Crystal, Case, Functional, Remark, Result
clean monoclinic HfO2(-111) surface, "surface O atom (bonded to 2 Hf, and to Si of the adsorbate; 0.1 Å above the adsorbate-free surface's top heavy atom) beside reacted SiH3Cl (split into SiH3 (on O) and Cl (on Hf)), at a coverage of 0.76/nm²", r2SCAN ΔSCF on r2SCAN+rVV10 geometries, "its lab check passed, but had no case like this; other products may be lower", "O 1s BE (vs. E_vac of the adsorbate-free surface, one-point calibration to experiment) 536.51 eV; O 1s binding energy shift relative to the substrate peak 1.02 eV; initial-state contribution to the substrate-referenced oxygen 1s binding-energy shift 0.27 eV; final-state component of the O 1s CLS (referenced to the substrate line) 0.75 eV"
"silanol-terminated SiO2 (α-cristobalite, (101) face) with 4.9 single ≡Si–OH sites per nm²", "O atom (in C3H8O2V; bonded to C and V; accepting an H bond from O) of the adsorbed product of the step O-VO(OiPr)2* → O-VHO(OiPr)* + Me2C=O (earlier: VO(OiPr)3 binds at O-H and loses OiPr as iPrOH), at a coverage of 0.61/nm²", HSE06 ΔSCF on r2SCAN+rVV10 geometries, "its lab check passed, but had no case like this; the product may have lower forms", "O 1s BE (vs. E_vac of the adsorbate-free surface, one-point calibration to experiment) 537.71 eV; O 1s binding energy shift relative to the substrate peak -0.24 eV"